Simulation summary

With HSE06//r2SCAN+rVV10, we obtain for the reaction 1/2 O2(g) → O(surface) on initially bare 4H-SiC(11-20), after adsorbing 0.9 O per nm² (1.07 nm² cell) (remark: r2SCAN+rVV10 missed its lab check on metals; a rebuilt layer, which a real surface needn't reach; this coverage is unstable against its neighbours, or a lower structure was missed) a mean reaction energy (from zero up to this coverage) of -2.60 eV.
With HSE06//r2SCAN+rVV10, we obtain for the reaction HF(g) → F(surface) + 1/2 H2(g) on F adsorbed on clean GaAs(110), coverage 5.9 nm⁻² (1.35 nm² surface cell) (remark: r2SCAN+rVV10 missed its lab check on metals; a rebuilt layer, which a real surface needn't reach) a mean reaction energy (from zero up to this coverage) of -0.55 eV.
With rev-vdW-DF2//r2SCAN+rVV10, we obtain for the reaction H(surface) + 1/2 F2(g) → F(surface) + 1/2 H2(g) on diamond(100)-(2×1), with one H on each dimer atom, after replacing 1.0 H per nm² by F (1.01 nm² surface cell) (remark: r2SCAN+rVV10 missed its lab check on metals) a mean reaction energy (from zero up to this coverage) of -2.08 eV.
With r2SCAN+rVV10, we obtain for the reaction O(surface) + F2(g) → 2 F(surface) + 1/2 O2(g) on rearranged form of fluorinated α-Al2O3(1-102), with terminal F and bridging F, after replacing 3.3 O per nm² by 2 F each (1.22 nm² cell) (remark: not checked against measurements; a rebuilt layer, which a real surface needn't reach) a mean reaction energy (from zero up to this coverage) of -4.93 eV.
Calculations on the reaction HI(g) → I(surface) + 1/2 H2(g) on I-covered Nb(110) at a coverage of 13.0 I atoms/nm², starting from the clean surface (0.92 nm² surface cell) with r2SCAN+rVV10 (remark: this method missed its lab check; a rebuilt layer, which a real surface needn't reach) yield a mean reaction energy (from zero up to this coverage) of -1.74 eV.
Calculations on the reaction OH(surface) + HF(g) → F(surface) + H2O(g) on hydroxylated tetragonal SrTiO3(001) (SrO termination, reconstructed) with Sr-Sr bridging OH and lattice OH, after replacing 5.0 OH per nm² with F (1.21 nm² surface cell) with r2SCAN+rVV10 (remark: not checked against measurements) yield a mean reaction energy (from zero up to this coverage) of -0.67 eV and a mean reaction energy (from 3.3 per nm² up to this coverage) of -0.46 eV.
With rev-vdW-DF2//r2SCAN+rVV10, we obtain for the reaction NH3(g) → N(surface) + 3/2 H2(g) on N-covered Rh(111) at a coverage of 16.1 N atoms/nm², starting from the clean surface (0.75 nm² surface cell) (remark: r2SCAN+rVV10 missed its lab check; a rebuilt layer, which a real surface needn't reach; r2SCAN+rVV10's magnetism here may be an artefact) a mean reaction energy (from zero up to this coverage) of 1.28 eV.
Calculations on the reaction HF(g) → HF(surface, split or whole) on hexagonal La2O3(0001) + 0.8 HF/nm² (adsorbed on the bare surface) (1.20 nm² surface cell) with HSE06//r2SCAN+rVV10 (remark: not checked against measurements; a rebuilt layer, which a real surface needn't reach) yield a mean reaction energy (from zero up to this coverage) of -1.58 eV.
With (RPA+rSE)@PBEsol//r2SCAN+rVV10, we obtain for the reaction HF(g) → HF(surface, split or whole) on initially bare rutile GeO2(110), after adsorbing 3.7 HF per nm² (1.07 nm² cell) (remark: not checked against measurements; sensitive to the slab's thickness) a mean reaction energy (from zero up to this coverage) of -1.62 eV.
With RPBE//r2SCAN+rVV10, we obtain for the reaction Br(g) → Br(surface) on Br-covered W(110) at a coverage of 14.2 Br atoms/nm², starting from the clean surface (0.85 nm² surface cell) (remark: r2SCAN+rVV10 missed its lab check; a rebuilt layer, which a real surface needn't reach) a mean reaction energy (from zero up to this coverage) of -2.07 eV.
With rev-vdW-DF2//r2SCAN+rVV10, we obtain for the reaction 1/2 H2(g) → H(surface) on silicon (111) surface, fully hydrogen-terminated with one H per top Si atom, after adsorbing 10.4 H per nm² (1.15 nm² surface cell) (remark: r2SCAN+rVV10 missed its lab check on metals; a rebuilt layer, which a real surface needn't reach) a mean reaction energy (from 6.9 per nm² up to this coverage) of 0.10 eV.
Calculations on the reaction H(g) → H(surface) on H adsorbed on clean InP(110), coverage 10.9 nm⁻² (1.47 nm² surface cell) with RPBE//r2SCAN+rVV10 (remark: r2SCAN+rVV10 missed its lab check on metals; a rebuilt layer, which a real surface needn't reach) yield a mean reaction energy (from zero up to this coverage) of -2.27 eV.